Simulation summary

crystal; symmetry; case; method; remark; result
MnPt2Se6; -; neutral Se vacancy (next to 1 Mn and 2 Pt) in a sheet, 27-atom cell; sX-LDA; -; maximum site-projected spin moment 4.511 Bohr magnetons
MnCr2Se4; P-1; neutral Se interstitial, 28-atom cell, from the pure elements; DFT (LDA); doubtful: it includes the strain energy of another functional's geometry; formation energy 2.71 eV
Sr2Ag2TeSBr2; Imma; -; hybrid DFT (HSE06); -; mean interatomic distance between sulfur and its 4 nearest neighbouring atoms 2.690 Å
CuAuBi2Te6; Cm; -; DFT (r2SCAN); -; "hole eff. mass (directional harmonic avg.) 0.345 m_0; mixing enthalpy with respect to Cmc21 CuBiTe3 and Cmc21 AuBiTe3 1.748 meV/atom"
Ba4Sn3Ge9; Cm; -; DFT (PBEsol); -; average volume per atom 25.2 Å³ per atom
HfTi2Al2; P4/mbm; (100)-oriented surface, d_slab = 11.1 Å; mBEEF; -; density of states within about 0.2 eV of the Fermi energy 1.069 states/eV per atom
HfVO4; Pmmm; (100)-oriented surface, d_slab = 7.7 Å; DFT (r2SCAN); -; E_surf 1.72 J/m^2
Cu2HgSiS3Se; Cm; -; HSE12s+SOC; -; "calculated smallest direct gap 1.647 eV; hole eff. mass (directional harmonic avg.) 0.416 m_0"
MgCd4Se5; I-4; -; DFT (r2SCAN); -; electron effective mass m* 0.13 m_0
Ti4Co7Ge6; Im-3m; -; DFT (r2SCAN); -; density of states within about 0.4 eV of the Fermi energy 0.736 states/eV per atom
Zr4C2NO; R-3m; neutral O monovacancy, 32-atom supercell, elemental reference states; DFT (PBEsol); -; formation energy 4.82 eV
Pt7Ag; Fm-3m; neutral Ag monovacancy, cell size N_atoms = 32; DFT (PBEsol); -; density of states within about 0.4 eV of the Fermi energy 1.179 states/eV per atom
211 MAX phase Ti2AlC; -; -; HSEsol; -; density of states within about 0.4 eV of the Fermi energy 0.251 states/eV per atom
Hf2Zr2Se3STe4; Cm; -; r2SCAN+D3(BJ); -; "crystal density 6.617 g/cm3; mean distance to the closest neighbouring atom 2.751 Å; unit-cell parameter a 26.66 Å; unit-cell parameter b 3.846 Å; c 6.669 Å; cell angle beta (conventional cell) 104.5 degrees"
SrPdSn3; I4mm; Ba substituting for Sr, 1 in 5; hybrid DFT (HSE06); doubtful: it includes the strain energy of another functional's geometry; substitutional energy -0.41 eV
CaPtAl; Pbcm; (010)-oriented surface, d_slab = 7.5 Å; r2SCAN+SOC; -; electron work function 3.26 eV
L12 MnPd3; -; (111)-oriented surface, d_slab = 8.9 Å; DFT (r2SCAN); -; maximum site-projected spin moment 4.246 Bohr magnetons
Fe5Rh3; Im-3m; -; DFT (LDA); -; average volume per atom 12.2 Å³ per atom
Sc2Co3Al; P63/mmc; -; DFT (PBEsol); -; K0 150 GPa
L12 TaRh3; -; (111)-oriented surface, d_slab = 13.3 Å; DFT (r2SCAN); -; "mean distance to the closest neighbouring atom 2.637 Å; distance between the top and bottom atomic planes of the slab 11.09 Å; minimum atomic pair distance r_min 2.603 Å"
BiAlTe3; P21/m; (010)-oriented surface, d_slab = 12.4 Å; HISS+SOC; -; ionization energy 5.72 eV
Au3Ge2; P-1; (100) surface, 14.7 Å film; DFT (PBEsol); -; density of states within about 0.2 eV of the Fermi energy 0.377 states/eV per atom
PdAu4Ag4; I4/mmm; (100)-oriented surface, d_slab = 8.6 Å; DFT (PBEsol); doubtful; density of states within about 0.2 eV of the Fermi energy 0.363 states/eV per atom
MnSb4Se7; C2/m; neutral Sb monovacancy (7-fold site), cell size N_atoms = 36; DFT (r2SCAN); not the ground state; "net magnetic moment of the simulation cell (spin only) 12 Bohr magnetons; maximum site-projected spin moment 4.252 Bohr magnetons"
AgCd2GaS2Se2; Pm; -; hybrid DFT (HSE06); -; calculated energy gap between occupied and unoccupied states 0.167 eV
LiAgCl2; P-4m2; -; DD-PBE0; -; "calculated largest gap near EF 5.662 eV; calculated energy gap between occupied and unoccupied states 5.662 eV"
ScBiFe2O6; Amm2; neutral Sc-on-Fe antisite defect, cell size N_atoms = 30; DFT (LDA); not the ground state; "calculated largest gap near EF 0.500 eV; calculated energy gap between occupied and unoccupied states 0.500 eV"
Ca5In; P-1; -; PET-OMat-S (machine-learned potential); -; average volume per atom 37.7 Å³ per atom
AgAuS; P21/m; neutral S monovacancy, cell size N_atoms = 36; HSE06+D3(BJ); -; "calculated largest gap near EF 1.460 eV; calculated energy gap between occupied and unoccupied states 1.460 eV"
In3Al2GaAs3Sb3; P31m; -; SevenNet-l3i5 (machine-learned potential); -; K0 47 GPa
IrSbTe; P213; (001)-oriented surface, d_slab = 6.4 Å; DFT (LDA); -; E_surf 1.34 J/m^2
VOF; Pnma; -; PBEsol+DMFT; -; "largest local d moment surviving at long times in the paramagnet 1.971 Bohr magnetons; maximum equal-time d-shell moment 2.136 Bohr magnetons"